DFT results

[PBEsol on HSE06 geometries] diamond cubic elemental silicon, cobalt substitutional, charge -1, spin 1, about Cs symmetry, nucleus: Si with 1 Co at 2.31 Å and 3 Si at 2.33 to 2.38 Å, 2.31 Å from the atom with the most spin, mean of 2 alike (remark: the isotropic part lacks core polarization): ²⁹Si isotropic hf coupling (A_xx + A_yy + A_zz)/3 = -9.34 MHz, ²⁹Si anisotropic HFCC A_aniso (A∥ = A_iso + 2A_aniso) = -4.52 MHz
[CCSD(T)//ωB97X-D3(BJ)] vapor-phase elimination of atomic O from Ti(O)H to give TiH (remark: not checked against measurements; some of this molecule's thresholds have a large triples correction): bond dissociation energy (BDE) at 0 K = 7.26 eV
[B2GP-PLYP-D3(BJ)//ωB97X-D3(BJ)] the gas-phase ion-pair formation e⁻ + Hf(NHMe)(OMe)3 → Hf(OMe)3⁺ + NHMe⁻ + e⁻ (remark: not checked against measurements): minimum energy thermochemically required for the reaction at 0 K = 9.73 eV
[a mean-field microkinetic model on rev-vdW-DF2 (worse than guessing on published processes)] thermal ALD of NiSi on Ni/Si-terminated NiSi(111) from Ni(dmap)2, then SiHCl3, then H2, doses: 10 Pa for 2 s then 100 Pa for 10 s then 100 Pa for 10 s, with 5 s purges, dmap: 1-dimethylamino-2-propoxide (remark: this model missed its lab check; the precursor already loosens a ligand as it lands; the model has no sink for the precursor's carbon, so any that stays limits growth; saturation is unsure, as dense layers rebuild the surface; no growth of NiSi, with solid SiO2 favoured; that may be false, as this functional puts deposition too far uphill): net per-cycle Ni growth at 100 °C = 0.00 atoms/nm², net per-cycle Si growth at 100 °C = 0.00 atoms/nm²
[r2SCAN+rVV10] Zr-substituted perovskite CaTiO3 (3 Zr on Ti sites per 8 formula units), a single unstressed quasi-random cell (remark: not checked against measurements): ΔE vs. 0.625 CaTiO3 (perovskite) + 0.375 CaZrO3 (perovskite) = 78.4 meV per formula unit
[r2SCAN+rVV10] Pca2_1 Hf0.5Zr0.5O2 (101) slab in vacuum (8 cation layers), polarization along c, alternating Hf and Zr planes, 2 O per 37 Å² cell on each surface replaced by 2 F each (remark: not checked against measurements; it may have no barrier to the lower form; only metastable): out-of-plane distance between metal-ion layers 1 and 2, numbered from the positively poled face = 1.503 Å, out-of-plane distance between metal-ion layers 2 and 3, numbered from the positively poled face = 2.053 Å, out-of-plane distance between metal-ion layers 3 and 4, numbered from the positively poled face = 1.751 Å, out-of-plane distance between metal-ion layers 4 and 5, numbered from the positively poled face = 1.865 Å, out-of-plane distance between metal-ion layers 5 and 6, numbered from the positively poled face = 1.807 Å, out-of-plane distance between metal-ion layers 6 and 7, numbered from the positively poled face = 1.878 Å
[RPBE//rev-vdW-DF2] SiH3Cl(ads) → SiH3(ads) + Cl(ads) on Si-terminated Mo3Si(110) (remark: not checked against measurements): ΔE of reaction with adsorbates at infinite separation = 0.23 eV
[DFT-r2SCAN] monoclinic hafnium(IV) oxide (P21/c), nitrogen–nitrogen complex (N_i–N_i), +2 charge state, on the oxygen site with 3 hafnium neighbors between 2.04 and 2.14 Å (remark: such values missed their lab check, which had only other elements; the frozen core may make Hf's shifts 10 to 20% too large): initial-state Hf 4f core-level binding-energy shift relative to the perfect crystal, averaged over 2 atoms 2.6 Å from the defect center = 0.36 eV, initial-state shift in Hf 4f core-electron binding energy (ΔCEBE) from its perfect-crystal value, for a single atom 2.7 Å from the defect center = 0.68 eV, initial-state shift in Hf 4f core-electron binding energy (ΔCEBE) from its perfect-crystal value, for a single atom 3.2 Å from the defect center = 0.68 eV
[PBE0-D3(BJ) on r2SCAN+rVV10 geometries] carbon-doped oxide (SiCOH) with one CH3 per Si (amorphous Si22C22O33H66 model), reaction Si-O + HF → Si-F + H-O of one molecule with one Si-O bond, at one 1.63 Å bond selected for a low product energy, attacked Si coordinated by 3 O and 1 C, leaving O by 2 Si, Si–O–Si angle 135° (remark: the same calculation in r2SCAN+rVV10 missed its lab check on reaction energies; the glass is a bond-switching model): ΔE_r with respect to the isolated gas molecule and the empty glass host (exothermic if < 0) = -0.71 eV
[r2SCAN on HSE06 geometries] beta-Si3N4 (P63/m), Hf on Si's site, charge -1, spin 1/2, about Cs symmetry, nucleus: Si with 4 N at 1.67 to 1.74 Å, 3.24 Å from the atom with the most spin: local spin population from Voronoi analysis = 0.003 electrons
[r2SCAN+rVV10] orthorhombic antipolar HfO2 (space group No. 61, Pbca) containing lutetium on 6.25% of its cation sites and charge-balancing oxygen vacancies on 1.56% of its O sites, stress-free, Hf30Lu2O63 SQS supercell, one configuration: mean Lu charge state from Bader partitioning, positive for electron loss = 2.20 e, mean Hf charge state from Bader partitioning, positive for electron loss = 2.73 e, mean O charge state from Bader partitioning, positive for electron loss = -1.37 e
[DFT-HSE06] vacancy of B beside a vacancy of N in free-standing monolayer h-BN (remark: not checked against measurements): formation energy when neutral (from α-B and N2 gas) = 11.81 eV, zero-charge formation energy in B-rich growth conditions = 9.14 eV, zero-charge formation energy in N-rich growth conditions = 9.14 eV
[PBE0-D3(BJ)] the gas-phase reaction Al(C2H5)2(CH3O) → Al(C2H5)(CH3O) + C2H5 (remark: not checked against measurements): reaction enthalpy at 298 K = 301.0 kJ/mol, ΔS_reaction (T = 298 K, P = 1 bar) = 191 J/(mol K)
[r2SCAN-D4/SMD//B3LYP-D4 with no outer waters and a literature proton hydration energy] reaction [TiF3(OH)(H2O)2](aq) ⇌ [TiF3(OH)2]⁻(aq) + H2O + H⁺(aq) (remark: the same calculation in ωB97M-V/SMD missed its lab check; the method's mean absolute error on like measurements is 4.0 log units): pKa (25 °C) = 4.7
[optB88-vdW//r2SCAN+rVV10] bare Cu(111), reaction HfCp2Cl2 → Hf(C5H5)Cl2* + C5H5* (HfCp2Cl2 = dichlorobis(cyclopentadienyl)hafnium), 0.88 nm² cell (remark: r2SCAN+rVV10 missed its lab check on barriers; a higher saddle may lie on the way; crowded by its periodic images; the saddle covers only part of the step): activation energy from the adsorbed state = 1.21 eV, E_TS − E(separated reactants) = 0.27 eV
[DFT-r2SCAN] amorphous phase of In-Ga-Zn-O with 10:1:1 cation stoichiometry, hydroxyl's H at interstitial H (charge +1) (remark: such values missed their lab check, which had only other elements; a learned potential made the glass; some sites aren't minima in HSE06; some sites include a lasting rearrangement of the glass): size of the quadrupole coupling C_Q of ²H (mean over the 7 sites where its O is bonded to 3 In) = 0.227 MHz